Simulation summary

V8Mn15B6 (Fm-3m) by DFT-PBE -> net magnetic moment 0.0 μB/atom